When InMgSb (R3m) (-3.6% biaxial strain in the (0001) plane) is calculated with hybrid DFT (HSE06), the density of electronic states g(E) within roughly 0.2 eV on either side of the Fermi level is 0.292 states/eV per atom. When Cu6Ge (R-3m) is calculated with DFT (r2SCAN), the density of electronic states g(E) within roughly 0.2 eV on either side of the Fermi level is 0.272 states/eV per atom. We ran DFT-PBEsol on Cr4Mo (R-3m) (on the lattice of V4Mo) and found that its density of electronic states g(E) within roughly 0.2 eV on either side of the Fermi level is 0.802 states/eV per atom. We ran DFT (r2SCAN) on Cu$_{2}$Al$_{5}$ (No. 139) (-1.5% biaxial strain in the (100) plane) and found that its density of electronic states g(E) within roughly 0.2 eV on either side of the Fermi level is 0.337 states/eV per atom, its strain energy per atom is 3.664 meV/atom and its average in-plane normal stress (+ tensile, − compressive) is -1.929 GPa. When FeRh$_{4}$AuGa$_{2}$ (No. 123) (+3% biaxial strain in the (001) plane) is calculated with DFT (r2SCAN), the density of electronic states g(E) within roughly 0.2 eV on either side of the Fermi level is 0.491 states/eV per atom, the electron spin polarization in an energy window around E$_{F}$ is -40.49 %, the highest spin magnetic moment among all atomic sites is 3.428 μ_B and the element-resolved orbital moment for the most magnetic element is 0.056 μ_B. We ran TM on NbSn$_{2}$Se$_{6}$ (No. 12) (on the lattice of NbSn2S6) and found that its density of electronic states g(E) within roughly 0.2 eV on either side of the Fermi level is 0.245 states/eV per atom. When TiNi$_{2}$Pt (No. 123) is calculated with DFT (LDA), the density of electronic states g(E) within roughly 0.2 eV on either side of the Fermi level is 0.359 states/eV per atom and the mean carrier speed at the Fermi energy is 2.266 10⁵ m/s. When BaPdZn$_{3}$ (No. 221) (at 6 GPa) is calculated with DFT (LDA), the density of electronic states g(E) within roughly 0.2 eV on either side of the Fermi level is 0.528 states/eV per atom. We ran hybrid DFT (HSE06) on Hf$_{2}$Nb$_{3}$MoC$_{4}$ (No. 156) (remark: doubtful: the average over energy may be far from the value at the Fermi level itself, and can even change the other way) and found that its density of electronic states g(E) within roughly 0.2 eV on either side of the Fermi level is 0.431 states/eV per atom. When BaYMn$_{4}$P$_{4}$ (No. 123) (at 6 GPa) is calculated with DFT (LDA), the density of electronic states g(E) within roughly 0.2 eV on either side of the Fermi level is 0.900 states/eV per atom, the electron spin polarization in an energy window around E$_{F}$ is -12.13 % and the highest spin magnetic moment among all atomic sites is 0.294 μ_B. We ran DFT (r2SCAN) on TiW$_{2}$Al$_{5}$ (No. 123) (+1% uniaxial strain along [110]) and found that its density of electronic states g(E) within roughly 0.2 eV on either side of the Fermi level is 0.558 states/eV per atom, its strain energy per atom is 1.183 meV/atom and its uniaxial tensile stress (negative in compression) is 2.591 GPa. When RuIrCuZn (F-43m) is calculated with DFT-PBEsol (remark: doubtful: the average over energy may be far from the value at the Fermi level itself, and can even change the other way), the density of electronic states g(E) within roughly 0.2 eV on either side of the Fermi level is 0.919 states/eV per atom. We ran OFR2 on In2AgAu3Sn3 (P3m1) (+2.25% shear strain between [11-20] and [0001]) (remark: doubtful) and found that its density of electronic states g(E) within roughly 0.2 eV on either side of the Fermi level is 0.298 states/eV per atom. When Mn$_{3}$CdO$_{4}$ (No. 47) (on the lattice of Mg3CdO4) is calculated with MVS, the density of electronic states g(E) within roughly 0.2 eV on either side of the Fermi level is 0.102 states/eV per atom, the electron spin polarization in an energy window around E$_{F}$ is 100 % and the highest spin magnetic moment among all atomic sites is 4.541 μ_B. We ran hybrid DFT (HSE06) on Au$_{2}$Cu$_{3}$NiGa$_{2}$ (No. 38) and found that its density of electronic states g(E) within roughly 0.2 eV on either side of the Fermi level is 0.266 states/eV per atom. When CuAlSeTe (No. 160) is calculated with WC, the density of electronic states g(E) within roughly 0.2 eV on either side of the Fermi level is 0.217 states/eV per atom and the mean carrier speed at the Fermi energy is 3.283 10⁵ m/s. When LaPtBiO (No. 129) is calculated with DFT-PBEsol, the density of electronic states g(E) within roughly 0.2 eV on either side of the Fermi level is 0.493 states/eV per atom. We ran DFT (r2SCAN) on Pt$_{3}$Ag$_{7}$ (No. 12) (+1.5% biaxial strain in the (001) plane, other dimensions held) and found that its density of electronic states g(E) within roughly 0.2 eV on either side of the Fermi level is 0.325 states/eV per atom, its strain energy per atom is 6.853 meV/atom and its average in-plane normal stress (+ tensile, − compressive) is 4.291 GPa. We ran DFT (r2SCAN) on Sc$_{4}$PSeS$_{2}$ (No. 10) and found that its density of electronic states g(E) within roughly 0.2 eV on either side of the Fermi level is 0.434 states/eV per atom. We ran DFT-PBEsol on body-centered cubic elemental tin (at 1.5 GPa) and found that its density of electronic states g(E) within roughly 0.2 eV on either side of the Fermi level is 0.554 states/eV per atom and its mean carrier speed at the Fermi energy is 15.33 10⁵ m/s. When Pt$_{7}$Pd (No. 225) (at 6 GPa) is calculated with optB86b-vdW, the density of electronic states g(E) within roughly 0.2 eV on either side of the Fermi level is 1.840 states/eV per atom. When dimanganese trisulfide (No. 167) is calculated with DFT-PBEsol, the density of electronic states g(E) within roughly 0.2 eV on either side of the Fermi level is 0.553 states/eV per atom and the highest spin magnetic moment among all atomic sites is 2.128 μ_B. We ran DFT-PBEsol on Mn$_{4}$Ru$_{3}$Al (No. 71) (on the lattice of Mn4Fe3Al) and found that its density of electronic states g(E) within roughly 0.2 eV on either side of the Fermi level is 1.454 states/eV per atom, its electron spin polarization in an energy window around E$_{F}$ is 48.73 % and its highest spin magnetic moment among all atomic sites is 1.593 μ_B. When PtCu$_{3}$ (No. 25) (-1% uniaxial strain along [010]) is calculated with LDA+SOC, the density of electronic states g(E) within roughly 0.2 eV on either side of the Fermi level is 0.364 states/eV per atom and the mean carrier speed at the Fermi energy is 5.614 10⁵ m/s. We ran DFT (r2SCAN) on TaNbV$_{2}$O$_{6}$ (No. 146) and found that its density of electronic states g(E) within roughly 0.2 eV on either side of the Fermi level is 0.262 states/eV per atom, its electron spin polarization in an energy window around E$_{F}$ is -83.15 % and its highest spin magnetic moment among all atomic sites is 1.975 μ_B. We ran DFT-PBEsol on ScCu$_{2}$Co (No. 123) (on the lattice of ScIr2Co) and found that its density of electronic states g(E) within roughly 0.2 eV on either side of the Fermi level is 0.360 states/eV per atom, its mean carrier speed at the Fermi energy is 3.633 10⁵ m/s and its highest spin magnetic moment among all atomic sites is 0.000 μ_B. When Nb$_{3}$WS$_{6}$ (No. 146) is calculated with hybrid DFT (HSE06), the density of electronic states g(E) within roughly 0.2 eV on either side of the Fermi level is 0.426 states/eV per atom. When C49 zirconium disilicide (+2% biaxial strain in the (010) plane, other dimensions held) is calculated with vdW-DF-cx, the density of electronic states g(E) within roughly 0.2 eV on either side of the Fermi level is 0.265 states/eV per atom. We ran DFT (r2SCAN) on MnPt$_{2}$Co$_{3}$ (No. 12) (-0.75% uniaxial strain along [010]) and found that its density of electronic states g(E) within roughly 0.2 eV on either side of the Fermi level is 0.704 states/eV per atom, its electron spin polarization in an energy window around E$_{F}$ is -54.61 % and its highest spin magnetic moment among all atomic sites is 3.799 μ_B. We ran BLYP on Zr3Pd2Si4 (C2/m) and found that its density of electronic states g(E) within roughly 0.2 eV on either side of the Fermi level is 0.394 states/eV per atom. When InGeP (No. 186) (-1.5% biaxial strain in the (11-20) plane) is calculated with DFT (LDA), the density of electronic states g(E) within roughly 0.2 eV on either side of the Fermi level is 0.409 states/eV per atom. When Cr$_{3}$Au$_{5}$ (No. 65) (+3% biaxial strain in the (001) plane, other dimensions held) is calculated with DFT-PBEsol (remark: not the ground state), the density of electronic states g(E) within roughly 0.2 eV on either side of the Fermi level is 0.741 states/eV per atom, the electron spin polarization in an energy window around E$_{F}$ is 48.67 %, the highest spin magnetic moment among all atomic sites is 3.656 μ_B, the strain energy per atom is 24.45 meV/atom and the average in-plane normal stress (+ tensile, − compressive) is 7.659 GPa.